First-principles data

compound  symmetry  system  functional  remark  ionization energy [eV]
AgCd$_2$GaSe$_4$(010)  Cm  4.2 Å slab  PBEsol+D3(BJ)  -  5.57
AcZnAsO(100)  P4/nmm  6.2 Å slab  HSEsol  -  3.80
MgBe$_2$S$_3$(010)  Cc  16.4 Å slab  r2SCAN  -  6.35
ZrMoSe$_4$  Cm  sheet, 2L  rVV10  doubtful  5.87
CsLiPbSe2  C2/m  (010) surface, 9.0 Å film  LDA  -  3.65
Hf$_2$ZrTiSe$_8$  C2/m  sheet, 2L  r2SCAN+D3(BJ)  -  5.80
PdSnSe4  C2/m  sheet, 4 layers  LDA  -  5.56
InTaO3  C2/m  (010) surface, 8.3 Å film  LDA  -  4.75
Ba2CdP2  Cmc21  (110) surface, 12.9 Å film  HSE06  -  2.80
K$_3$NbSe$_2$Te$_2$(110)  Fmm2  12.1 Å slab  PBEsol  -  5.17
MgCdS$_2$(110)  Pmc2$_1$  14.1 Å slab  HISS+SOC  -  7.20
Cs$_2$GeBr$_6$(110)  Fm-3m  7.5 Å slab  HSE06  -  7.17
SrTe  P63/mmc  (10-10) surface, 15.9 Å film  PBEsol+D3(BJ)  -  5.00
Cd$_5$S$_4$Te(100)  I-4m2  8.5 Å slab  PBEsol  -  5.29
orthorhombic inverse perovskite Sr$_3$SiO(100)  -  3.5 Å slab  HSE06  -  2.65
LaAgOSe(100)  P4/nmm  4.1 Å slab  r2SCAN+D4  -  4.67